DFT results

We ran optB88-vdW on Mo8CrW (No. 2) (remark: doubtful: it includes the strain energy of another functional's geometry) and found that its Mo4Cr–Mo4W mixing energy (I4/m endmembers as reference) is 5.964 meV/atom.